Crystal  Symmetry  System  Functional  Remark  Result
tetragonal P42/nmc ZrO<sub>2</sub> with Ca and W substituting 3.12% and 3.12% of the cations, respectively  -  0 GPa, Zr<sub>30</sub>CaWO<sub>64</sub> quasirandom supercell, single configuration  r²SCAN+rVV10  this method missed its lab check  ε<sub>r</sub>^S (static, mean) 46.3; minimum principal value of the static relative permittivity tensor at fixed strain 21.1; intermediate principal value of the clamped static dielectric tensor 54.6; maximum principal value of the clamped static dielectric tensor (constant strain) 63.2
a-Ga-Zn-O (cation ratio Ga:Zn = 2:1)  -  Zn atom (bonded to 4 O; 3.74 Å from the defect) at an O vacancy (charge +2; the missing O was bonded to 3 Ga; nearest metals Ga at 1.7 Å, Ga at 1.9 Å, Ga at 2.5 Å, Ga at 3.3 Å and Zn at 3.3 Å)  HSE06 on r²SCAN geometries  such values missed their lab check; a learned potential made the glass; includes a lasting rearrangement of the glass; the sign means little, as η is near 1  C_Q(⁶⁷Zn) -19.3 MHz
elementary step MoO<sub>2</sub>Br<sub>2</sub>* → MoO<sub>2</sub>Br* + Br* on the Si termination of Mo<sub>3</sub>Si(110) at 11.8 nm⁻² O precoverage  -  1.35 nm² surface supercell  harmonic transition-state theory on RPBE//rev-vdW-DF2  the layer has a lower arrangement that the search missed; the saddle has no imaginary mode on a rigid slab; the surface itself rearranges; the layer rearranges into a higher form than its reference, and a lower one may exist; any barrier to entering the layer is left out  common logarithm of the reaction probability per surface collision from the gas phase at 300 °C, layer blocking not included -11.2
amorphous In-Ga-Zn oxide (In:Ga:Zn = 3:2:1)  -  O atom (bonded to 1 In and 2 Ga at 1.91 to 2.26 Å), defect-free, quenched sample 8  HSE06 on r²SCAN geometries  such values missed their lab check; a learned potential made the glass  ¹⁷O quadrupole coupling constant (C_Q) 5.77 MHz
hydroxylated α-Al2O3(1-102), with 4.1 terminal OH and 4.1 bridging OH per nm², after adsorbing 4.9 HF per nm²  -  removal of one surface atom as AlF3(g), surface unit cell of 1.22 nm²  rev-vdW-DF2//r²SCAN+rVV10  not checked against measurements; an upper bound; the starting surface has a lower form  lowest removal energy found among the sites, with any ligands supplied by the surface 4.69 eV
reaction Ru(CH2CHCHCH2)(PhEt)* → Ru(CH2CHCHCH2)* + PhEt* on Ru(10-15) precovered with 1.2 PhEt per nm²  -  1.69 nm² cell, PhEt: ethylbenzene  optB88-vdW//rev-vdW-DF2  the same calculation in rev-vdW-DF2 missed its lab check on clean surfaces' barriers; the barrier may be too high, as the path starts above the reactants' lowest state; the saddle has no imaginary mode on a rigid slab  E<sub>TS</sub> relative to the gas-phase reactant -4.16 eV
V<sub>2</sub>N (divanadium nitride)  P-31m  substitutional manganese on the vanadium site (Mn<sub>V</sub>)  DFT-r2SCAN  not checked against measurements  Mn impurity formation energy, referenced to bulk Mn and bulk V 1.22 eV
unsupported (001) nanosheet comprising 6 cationic layers of m-Hf<sub>0.5</sub>Zr<sub>0.5</sub>O<sub>2</sub> (P21/c)  -  Hf and Zr planes in alternation, 2×1 cell, bare slab, 1 Zn substituted for Hf and 1 O vacancy per 53 Å² cell, dopants at mid-thickness  r²SCAN+rVV10  not checked against measurements  mean doping-induced bond-vector change in cation layer 1 from the face with the higher pre-doping vacuum level 0.25 Å; mean doping-induced bond-vector change in cation layer 2 from the face with the higher pre-doping vacuum level 0.33 Å; mean doping-induced bond-vector change in cation layer 3 from the face with the higher pre-doping vacuum level 0.50 Å; mean doping-induced bond-vector change in cation layer 4 from the face with the higher pre-doping vacuum level 0.24 Å; mean doping-induced bond-vector change in cation layer 5 from the face with the higher pre-doping vacuum level 0.09 Å; mean doping-induced bond-vector change in cation layer 6 from the face with the higher pre-doping vacuum level 0.05 Å
rutile germanium dioxide  P4<sub>2</sub>/mnm  substitutional tantalum on the germanium site (Ta<sub>Ge</sub>), most stable geometry for each charge state  DFT-r2SCAN  not checked against measurements  minimum principal component of the elastic dipole tensor, charge state +1, Fermi level at the valence band maximum (positive for expansion) 9.8 eV; middle principal elastic dipole moment at charge +1, Fermi level at VBM (sign convention: positive expands the crystal) 11.2 eV; highest elastic dipole principal value for the defect with charge +1, Fermi level at the top of the valence band (expansion positive) 15.0 eV
chlorine-passivated Si<sub>0.5</sub>Ge<sub>0.5</sub>(100)-2×1 surface with a single Cl bonded to every dimer atom  -  etch step (*Si)SiCl3 → *SiCl + SiCl2(g) (SiCl2 leaving; once the site has reacted with 2 HCl), at the Si coordinated before reaction to three Cl (2.04, 2.04, 2.04 Å) and one Si (2.38 Å), the 2.04 Å and 2.38 Å bonds breaking, 1.22 nm² cell  HSE06-D3(BJ)//r²SCAN+rVV10 with a ωB97M-V cluster correction  r2SCAN+rVV10 missed its lab check on barriers; includes the strain of a crowded layer; may include the relief of strain in an etched pit; one random arrangement of the alloy  reverse barrier from the adsorbed products 0.62 eV
zinc blende GaN with Sr on 4.17% of the cation sites and Hf on 4.17% of the cation sites  -  stress-free, one quasi-random Ga44Sr2Hf2N48 cell  r²SCAN+rVV10  -  effective coordination number (ECN) of N 3.9; mean bond length at N sites 1.957 Å
a-In-Zn-O (cation ratio In:Zn = 1:2)  -  O atom (bonded to 3 In and 1 Zn; 2.95 Å from the defect) at interstitial H (charge -1; as a hydroxyl; nearest metals Zn at 2.3 Å, Zn at 2.5 Å, In at 2.6 Å, In at 2.6 Å and In at 2.8 Å)  LAK on r²SCAN geometries  such values missed their lab check; a learned potential made the glass; it may ionize in a larger cell; metals trap two of the electrons, and in HSE06 such forms are almost never as stable as charge +1; includes a lasting rearrangement of the glass  ¹⁷O quadrupole coupling constant (C_Q) 1.43 MHz
cubic diamond (carbon)  -  substitutional oxygen impurity (O<sub>C</sub>), charge -1, Cs but nearly C2v symmetry, atom: the defect's O, with 2 C as neighbours  HSE06 at r²SCAN's lattice  -  Einstein frequency along the stiffest axis (all other atoms fixed) 906 cm-1
a-In-Ga-O (cation ratio In:Ga = 2:1)  -  O atom (bonded to 3 In at 2.07 to 2.11 Å), pristine, quenched model 6  HSE06 on r²SCAN geometries  such values missed their lab check; a learned potential made the glass  ¹⁷O quadrupole coupling constant (C_Q) 2.95 MHz
vapor-phase exchange reaction [Ti(CH<sub>3</sub>CH(CH<sub>3</sub>)O)4] + Al(CH<sub>3</sub>)<sub>3</sub> → [Ti(CH<sub>3</sub>CH(CH<sub>3</sub>)O)3(CH<sub>3</sub>)] + [Al(CH<sub>3</sub>CH(CH<sub>3</sub>)O)(CH<sub>3</sub>)<sub>2</sub>]  -  -  ωB97X-D3(BJ)  -  Ti-C distance (new bond, first product) 2.08 Å; MBO of the newly formed Ti–C bond in product 1 1.14; Hirshfeld partial charge on the Ti atom of the first product 0.57 e; Al-O distance (new bond, second product) 1.70 Å; Mayer bond order of the new Al-O bond in the second product 1.14; Hirshfeld partial charge q(Al) in the second product 0.61 e
wurtzite ZnO  P63mc  Ag on Zn's site next to a vacancy of Zn, charge -2, spin 1/2, about Cs symmetry, nucleus: O with 2 Zn at 1.89 Å and 1 Ag at 1.97 Å, 1.97 Å from the atom with the most spin  DFT-HSE06  -  oxygen-17 hyperfine interaction tensor eigenvalue closest to zero 14.5 MHz; principal component of A(¹⁷O) with the second-largest magnitude 15.2 MHz; ¹⁷O principal hyperfine coupling constant (largest in magnitude) -116 MHz; core-polarization contribution to the ¹⁷O isotropic hyperfine coupling constant 37.2 MHz
monoclinic hafnium oxide  -  substitutional lanthanum on the hafnium site adjacent to substitutional zirconium on the hafnium site (La<sub>Hf</sub>–Zr<sub>Hf</sub>), charge +2, spin 3/2, about C1 symmetry, nucleus: O with 1 Zr at 2.05 Å, 1 Hf at 2.22 Å, 1 O at 2.31 Å and 1 La at 2.36 Å, 5.96 Å from the atom with the most spin  r²SCAN on HSE06 geometries  -  electric quadrupole interaction constant eQV_zz/h of O-17 -7.93 MHz; site spin magnetisation (Voronoi-cell integration) 0.469 electrons
bare Pd(111) surface  -  ordered monolayer of the carboxylic acid C9H18O2 (R-COOH → RCOO* + ½ H2, R = octyl), coverage 3.81 molecules nm⁻², 1 per surface cell  r²SCAN+rVV10 on rev-vdW-DF2 geometries  not checked against measurements; r2SCAN+rVV10's magnetism here may be an artefact  monolayer formation energy per molecule from the uncoated substrate and the vapor (negative values favorable) -1.09 eV; bare-substrate work function 5.34 eV
ferroelectric orthorhombic (Pca2_1) Hf<sub>0.5</sub>Zr<sub>0.5</sub>O<sub>2</sub>(111) sandwiched between short-circuited Rh(111) electrodes  -  6 cation planes thick, ordered alloy, fcc Rh strained to fit the film, abrupt single-domain model, polarization counted from cubic fluorite, with 1 O added for each outermost cation at its top interface, polarized toward the top interface  LDA on r²SCAN+rVV10 geometries  the same calculation in HSE06 missed its lab check  electron injection barrier at the electrode from which the polarization points away 1.85 eV; E<sub>C</sub> − E<sub>F</sub> at the interface that the polarisation points towards 2.52 eV; hole Schottky barrier height with polarization pointing away from the interface 2.14 eV; φ<sub>Bp</sub> at the interface where P points from the film into the electrode 1.47 eV
reaction Si2H6* → 2 SiH3* on Co/Si-terminated CoSi(100) precovered with 3.2 Me-amd per nm²  -  1.56 nm² cell, Me-amd: N,N'-dimethylacetamidinate  RPBE//rev-vdW-DF2  the layer has a lower arrangement that the search missed; the saddle has no imaginary mode on a rigid slab; the clean surface's cell may differ in width  ΔE<sub>TS</sub> relative to the clean surface (gas-phase reference for both) 2.14 eV
ZrN (zirconium nitride)  Fm-3m  Ir impurity, element-rich limits at μ<sub>i</sub> = μ<sub>i</sub>(pure element) or where a vacancy formation energy reaches zero, other compounds neglected  PBEsol on r²SCAN geometries  the same calculation in r2SCAN missed its lab check  activation energy for Zr-vacancy-mediated diffusion at equilibrium under Zr-rich conditions, referenced to the most stable site 7.84 eV; Q (V_N mechanism, equilibrium, Zr-rich, from the most stable site) 3.46 eV; Q (V_Zr mechanism, equilibrium, N-rich, from the most stable site) 2.53 eV; activation energy for N-vacancy-mediated diffusion at equilibrium under N-rich conditions, referenced to the most stable site 10.04 eV
the gas-phase ion-pair formation e⁻ + BF3(py) → BF2(py)⁺ + F⁻ + e⁻  -  py: pyridine  CCSD(T)//ωB97X-D3(BJ)  not checked against measurements  0 K thermochemical threshold energy 8.46 eV
ZnTe (F-43m) with Sb on 3.12% of the Te sites (5.6×10²⁰ cm⁻³)  -  periodic array of neutral dopants, at the undoped r2SCAN+rVV10 lattice, no spin-orbit coupling  DFT-r2SCAN  not checked against measurements  E<sub>VBM</sub> − E<sub>F</sub> (pristine host, rigid bands, equal hole concentration) 0.160 eV; density of states at the Fermi energy for a rigid-band model of the pristine host with equal hole density 5.3e+21 per eV per cm³
CpRh(C4H6) + PH<sub>3</sub> gas-phase protolysis to Rh(CH<sub>2</sub>CHCHCH<sub>2</sub>)(PH<sub>2</sub>) + CpH  -  -  ωB97X-D3(BJ)  -  reaction entropy change ΔS at 298 K and a pressure of 1 bar 43.1 J/(mol K); ZPE contribution to the enthalpy of reaction 3.0 kJ/mol